First-principles data

RbKCrS3 (C2/c) was studied in r²SCAN+rVV10, where its ΔH_f equals -1.15 eV per atom.